Calculated properties

Calculations on an O atom (bonded to 1 In and 2 Ga; 2.88 Å from the defect) at an O vacancy holding one H (charge -1; as H on metal; the missing O was bonded to 1 In and 3 Ga; nearest metals Ga at 1.8 Å, Ga at 2.0 Å, In at 2.5 Å, Ga at 2.5 Å and Ga at 3.1 Å) in a-InGaZnO (In:Ga:Zn = 1:4:1) with r2SCAN (remark: not checked against measurements; a learned potential made the glass; metals trap two of the electrons, and in HSE06 such forms are almost never as stable as charge +1; without the cell's charged background, about 0.2 eV higher per unit of positive charge; with the core hole its sign may differ) yield an initial-state ΔBE(O 1s) vs. the O mean in the defect-free film of 0.22 eV and an initial-state O 1s core-level binding energy shift relative to the same atom in the defect-free structure of -0.25 eV.
Calculations on an O atom (bonded to 2 In and 2 Zn at 1.96 to 2.30 Å) in amorphous InZnO_x (In/Zn = 1/3) (sample 5, generated by quenching, no defect introduced) with LAK on r2SCAN geometries (remark: such values missed their lab check; a learned potential made the glass) yield a ¹⁷O quadrupole coupling constant (C_Q) of -1.82 MHz.
Calculations on the AlCl3* + CuCl* → AlCl4* + Cu* reaction on the θ phase of CuAl2, (101) surface, Al/Cu-terminated with r2SCAN+rVV10//rev-vdW-DF2 (remark: the same calculation in rev-vdW-DF2 missed its lab check) yield an activation barrier from reactants adsorbed at infinite separation of 0.70 eV.
With r2SCAN with HSE06 band edges, we obtain for interstitial Pt in Al7BN8 (#8) (ordered alloy, under the most favorable growth conditions for the defect, Δμ_Pt = -0.25 eV relative to the elemental phase) (remark: a lower state may be missing; the host itself is unstable; the chemical potentials are unsure; not checked against measurements) a defect formation energy ΔHD,q (q = -4, EF = EV) of 23.47 eV and a defect formation energy E^f for a mid-gap Fermi level of 3.68 eV.
Calculations on an In atom (bonded to 5 O at 2.00 to 2.29 Å) in a-InGaZnO (In:Ga:Zn = 4:1:1) (sample 6, generated by quenching, no defect introduced) with r2SCAN with semicore states (remark: such values missed their lab check, which had only other elements; a learned potential made the glass) yield a C_Q (e²qQ/h) of ¹¹⁵In of -376 MHz.
Calculations on an In atom (bonded to 6 O; 3.49 Å from the defect) at interstitial H (charge -1; as H on metal; nearest metals Ga at 1.8 Å, In at 1.9 Å, Ga at 2.6 Å, In at 2.8 Å and Zn at 3.5 Å) in amorphous phase of InGaZnO4 (3 K/ps quench) with r2SCAN (remark: not checked against measurements; a learned potential made the glass; usually not the lowest form at this charge; includes a lasting rearrangement of the glass; without the cell's charged background, about 0.2 eV higher per unit of positive charge; with the core hole its sign may differ) yield an initial-state ΔBE(In 1s) vs. the In mean in the defect-free film of -0.36 eV and an initial-state In 1s core-level binding energy shift relative to the same atom in the defect-free structure of 0.08 eV.
Calculations on an F atom (bonded to Hf of the surface) of reacted TaF5 (split into F4Ta (on Hf and O) and F (on Hf)) on pristine monoclinic HfO2(-111) (surface coverage 0.76 nm⁻²) with HSE06 ΔSCF on r2SCAN+rVV10 geometries (remark: not checked against measurements; other products may be lower) yield a core-level F 1s binding-energy shift relative to F bonded to Ta in gaseous TaF5, a mean over 5 such atoms of -4.02 eV.
With r2SCAN on HSE06 geometries, we obtain for Ni incorporated on the Al sublattice in α-aluminum(III) oxide (charge 0, spin 1/2, about C1 symmetry, nucleus: O with 3 Al at 1.84 to 1.94 Å and 1 Ni at 1.94 Å, 1.94 Å from the atom with the most spin) a spin-up minus spin-down electron count in the atom's Voronoi cell of 0.043 electrons.
With B3LYP-D4/C-PCM, we obtain for the aqueous cleavage of the Si-Si bond of Si(OH)-Si at a corner of a ten-atom cage cut from silicon and capped with H, as on a (111) face (a cluster model of silicon) by HF with H3O⁺ (3 further explicit waters, etchant at 1 mol/L, its parts already together, associative path) (remark: this method missed its lab check; a lower path may exist) a free energy difference at 25 °C between the two points that fix the ωB97M-V barrier (upper minus lower) of 126.9 kJ/mol.
Calculations on polar orthorhombic (Pca21) ZrO2 with Nd on 6.25% of the cation sites and compensating vacancies on 1.56% of the O sites ((111) film at 0% biaxial strain, one quasi-random Zr30Nd2O63 cell, uniform polarization reversal through the tetragonal structure) with r2SCAN+rVV10 (remark: not checked against measurements) yield a switching barrier Eb of 41.9 meV per formula unit, a total energy change on polarization reversal with the dopant configuration frozen of 30.5 meV per formula unit, a ½ΔP on switching, c-axis component of 47.0 μC/cm2 and a projection of the spontaneous electric polarisation onto the film normal of 27.4 μC/cm2.
With r2SCAN+rVV10, we obtain for Nb_6/β-Si3N4(0001) (bare surface) (most stable flat-lying geometry) (remark: the surface is metastable, as it has a lower form; the flat form isn't level) a d_min(Nb-Nb) in the cluster of 2.50 Å, a nearest-neighbor distance to a surface N atom of 2.00 Å, a Bader charge transfer from the cluster to the support (positive when the cluster loses electrons) of 4.70 e, a net spin magnetisation of the cluster by Hirshfeld partitioning of 1.7 μB and a cluster–support adhesion energy, E_adh (gas-phase cluster fixed in the adsorbed geometry as reference, positive for binding) of 26.42 eV.
Calculations on a Zn atom (neighbours O at 1.94, 1.97, 1.98 and 2.05 Å; nearest metal Zn at 2.49 Å; 3.64 Å from the defect) at interstitial H (charge +1; as a hydroxyl; nearest metals In at 2.6 Å, In at 2.7 Å, In at 2.7 Å, Zn at 2.8 Å and In at 2.9 Å) in amorphous InZnO_x (In/Zn = 2/1) with HSE06 ΔSCF on r2SCAN geometries (remark: not checked against measurements; a learned potential made the glass; includes a lasting rearrangement of the glass; without the cell's charged background, about 0.2 eV higher per unit of positive charge) yield a Zn 2p core-level shift (CLS) from the mean Zn binding energy in the pristine film of 0.48 eV.
Calculations on Be interstitial migration in rhombohedral perovskite lanthanum aluminium oxide (path: the lowest for long-range travel, charge +2) with PBEsol (remark: rough, as the host's stress is far from linear; a rival form or path lies close; not checked against measurements) yield a ΔP_min, lowest principal value of the transition-state elastic dipole tensor less the orientational average of the ground-state one (P > 0 for expansion) of -12.4 eV, a middle eigenvalue of ΔP = P_saddle − ⟨P_ground state⟩, with ⟨ ⟩ the average over orientations (positive for lattice expansion) of -3.2 eV and a ΔP_max, largest principal elastic dipole of the transition state after subtracting the orientation-averaged ground-state dipole (positive for dilatation of the crystal) of 19.9 eV.
With r2SCAN+rVV10, we obtain for W on a Si site at the Si-terminated CoSi2(111)/bilayer graphene coincidence interface (lowest-energy site, 1 solute per 1.10 nm², 3:7 surface-cell match, 10.9° rotation, graphene strained 0.1% and 0.1%) (remark: an idealized interface, with no sites tried inside the graphene) a d_min(W-Co) at the W solute of 2.31 Å, a d_min(W-Si) at the W solute of 2.59 Å, a Bader charge on the W solute atom of 0.84 e and an atomic volume of the W solute (Voronoi) of 13.8 Å^3.
Calculations on wurtzite MgO with 6 Be for Mg in 16 formula units (one quasi-random cell, stress-free) with LDA (remark: not checked against measurements; the rock-salt cell is probably only metastable; the rock-salt cell is far from its ideal form; the wurtzite cell's phonons weren't tested) yield an energy relative to the rock-salt phase of -58.1 meV per formula unit.
Calculations on a surface Zn atom (bonded to 4 O; 1.2 Å below the adsorbate-free surface's top heavy atom; one of 4 alike) beside reacted SiH2Cl2 (split into ClH2Si (on O) and Cl (on Zn)) on hydroxylated wurtzite ZnO(0001) (5.6 bridging OH/nm²) (surface coverage 0.92 nm⁻²) with r2SCAN ΔSCF on r2SCAN+rVV10 geometries (remark: its lab check passed, but had no case like this; the slab has an unscreened polarization field; the slab's own field lowers the top's lines by roughly 0.2 eV against the substrate's; its calibration, in a metal, may not carry over; other products may be lower) yield a Zn 2p3/2 binding energy (referenced to the vacuum level of the adsorbate-free surface, calibrated to one measured line) of 1024.38 eV.
With rev-vdW-DF2, we obtain for the band of the O-H stretch of weakly hydrogen-bonded OH bonded to Si (the higher in wavenumber of 2 such; 2 modes per cell) at the reacting site before the step O-H* + Si(nPr)Cl3 → O-SiCl3* + C3H8 on α-cristobalite SiO2(101) with 4.9 single silanols per nm² (1.6 nm² cell) (remark: not checked against measurements) an infrared band strength per cell for out-of-plane polarisation of 6.0 km/mol.
Calculations on BP (boron monophosphide) (#216) (stretched along [111], otherwise unconstrained) with RPBE (remark: the same calculation in r2SCAN missed its lab check) yield an ideal tensile strength (first maximum of the true stress) of 33.2 GPa.
With RPBE//rev-vdW-DF2, we obtain for atomic N adsorbed on Si-terminated NbSi2(10-12) precovered with 3.9 Si per nm² (1.53 nm² cell) (remark: the same calculation in rev-vdW-DF2 missed its lab check on clean surfaces; the surface itself rearranges; the search may have missed a lower arrangement of the layer) an energy of formation from NH3(g) and H2(g) of 0.24 eV and a change in adsorbate binding energy from the clean surface (positive = weakened, negative = strengthened) of 0.18 eV.
With LC-ωPBE-D3(BJ)/SMD//B3LYP-D4, we obtain for Ge–Ge bond scission in the Ge model cluster Ge(GeH3)(OH)2–GeH3 by F⁻(aq) (1 M etchant, 4 more waters treated explicitly, associative channel) (remark: this method missed its lab check; ωB97M-V's barriers for Ge and SiGe are far above those from measured etch rates) a ΔG‡(25 °C, largest rise from reactants or any earlier minimum) of 125.2 kJ/mol and a log10 of the Eyring rate constant per bond (s⁻¹) at 25 °C and 1 M etchant of -9.1.
With HSE06, we obtain for a pair made of a substitutional Al atom and interstitial F in germanium-I (most stable configuration of each charge state) (remark: it may have changed its form) a ΔEf at -2% biaxial strain in the (001) plane, lowest-energy defect orientation, q = 0 of 210 meV.
With HSE06 on r2SCAN+rVV10 geometries, we obtain for the (11-20)-oriented 180° wall in LiNbO3 (R3c) (the Y wall) (remark: not checked against measurements) a computed E_gap (of a single domain, on the supercell's k-mesh) of 5.0 eV, a computed E_gap (with the walls, on the supercell's k-mesh) of 4.5 eV, a VBM shift relative to a single domain of 0.08 eV and a conduction band offset relative to a single domain of -0.41 eV.
With TASK, we obtain for Mg on Ga's site near the interface of amorphous SiO2 on amorphous InGaZnO4 (model 2) (z = 3.9 Å into amorphous InGaZnO4, with z = 0 at interface 1) (remark: one site in one model; a metastable level in HSE06; involves a charge at which the stack's own anions bond to each other; the same calculation in HSE06 missed its lab check) a Fermi level above the amorphous InGaZnO4 VBM at which charge states +1 and 0 have equal formation energy of 0.44 eV.
Calculations on an O atom (bonded to 3 Ga; 3.04 Å from the defect) at an O vacancy (charge 0; the missing O was bonded to 3 Ga; nearest metals Ga at 1.4 Å, Ga at 1.6 Å, Ga at 2.6 Å, Ga at 3.3 Å and Ga at 3.3 Å) in amorphous Ga-Zn oxide (Ga:Zn = 5:1) with LAK on r2SCAN geometries (remark: such values missed their lab check; a learned potential made the glass; includes a lasting rearrangement of the glass) yield a ¹⁷O quadrupole coupling constant (C_Q) of 5.51 MHz.
Calculations on a pair made of B incorporated on the Mg sublattice and Sc incorporated on the Mg sublattice in rock salt magnesium monoxide (charge +1, Cs symmetry, local vibrational mode: the 3rd highest of 3) with r2SCAN (remark: its lab check passed, but had no case like this) yield a Δω_harm (¹¹B→¹⁰B at defect B) of 21.3 cm^-1 and a Δω_harm (¹⁶O → ¹⁸O at an O site 1.55 Å from the defect B) of -4.1 cm^-1.
Calculations on Y incorporated on the Zr sublattice in monoclinic zirconium(IV) oxide (#14) (charge +1, spin 1, about C1 symmetry, nucleus: O with 3 Zr at 2.07 to 2.17 Å, 2.66 Å from the atom with the most spin) with r2SCAN on HSE06 geometries (remark: a lower, rearranged state exists; in a test radical the isotropic part was over 25% off the all-electron value) yield a ¹⁷O isotropic hyperfine coupling constant of -6.74 MHz and an anisotropic ¹⁷O hyperfine coupling constant b (A∥ = a + 2b) of -6.49 MHz.
Calculations on an additional N atom in a-Ru70Ta30 (in one cell, at the highest saddle of the easiest endless path, with nearby atoms Ru 1.94, Ru 2.00, Ru 2.00, Ta 2.27, Ta 2.46, Ta 2.60 Å away, without zero-point energy) with RPBE on rescaled r2SCAN geometries (remark: not checked against measurements; for H in metallic glasses such barriers are mostly above the measured ones; a learned potential made the glass) yield an overall activation barrier per atom for permeation from N2 in the gas phase of 1.02 eV and an Ea,diff of 1.64 eV.
With G0W0@ωB97X-D3(BJ)//ωB97X-D3(BJ), we obtain for gaseous Zn(OMe)2 (name: dimethoxozinc) (remark: not checked against measurements) an IE of occupied level 8, numbered from the top with degenerate levels merged of 15.4 eV, an IE of occupied level 9, numbered from the top with degenerate levels merged of 17.8 eV, an IE of occupied level 10, numbered from the top with degenerate levels merged of 17.8 eV, an IE of occupied level 11, numbered from the top with degenerate levels merged of 17.8 eV, an IE of occupied level 12, numbered from the top with degenerate levels merged of 21.9 eV and an IE of occupied level 13, numbered from the top with degenerate levels merged of 22.2 eV.
Calculations on the aqueous equilibrium [NbO(C2H3O2)(OH)2(H2O)2] ⇌ [NbO(C2H3O2)(OH)3(H2O)]⁻ + H⁺ (ligand, in any protonation state: acetate) with ωB97M-V/SMD//B3LYP-D4 with 12 explicit outer waters plus a DLPNO-CCSD(T) correction found without them (remark: the same calculation in ωB97M-V/SMD missed its lab check; the method's mean absolute error on like measurements is 1.9 log units) yield a dissociation constant (pKa, 25 °C) of 5.4.
Calculations on diffusion of the pair of substitutional Cu and a vacancy on Ti sites along the Σ11 (113)[1-10] symmetric tilt grain boundary in rock-salt TiN with PBEsol (remark: not checked against measurements) yield an energy barrier to migration along [1-10] of 1.85 eV, an energy barrier to migration along [33-2] of 2.34 eV, a minimum migration barrier over directions, relative to the bulk value of -1.14 eV and a migration barrier in the easiest direction minus the bulk's, plus the segregation energy of -3.31 eV.
With r2SCAN, we obtain for an O atom (bonded to 3 In; 2.70 Å from the defect) at interstitial H (charge -1; as a hydroxyl; nearest metals Ga at 2.6 Å, In at 2.7 Å, In at 2.9 Å, In at 2.9 Å and Ga at 2.9 Å) in amorphous In-Ga oxide (In:Ga = 1:1) (remark: not checked against measurements; a learned potential made the glass; metals trap two of the electrons, and in HSE06 such forms are almost never as stable as charge +1; without the cell's charged background, about 0.2 eV higher per unit of positive charge; with the core hole its sign may differ) an initial-state ΔBE(O 1s) vs. the O mean in the defect-free film of -0.41 eV and an initial-state O 1s core-level binding energy shift relative to the same atom in the defect-free structure of 0.02 eV.
Calculations on the band of the rock of SiH3 bonded to Si (mixed with the rock of SiH3 bonded to Ge; 2 modes per cell) at the reacting site after the step Si2H6(g) → SiH3* + SiH3* (at two bonded surface atoms (bare Si and bare Ge)) on otherwise H-terminated Si(110) (A_cell = 1.3 nm²) with rev-vdW-DF2 (remark: not checked against measurements; the product may have lower forms) yield an infrared band strength per cell for out-of-plane polarisation of 0.9 km/mol.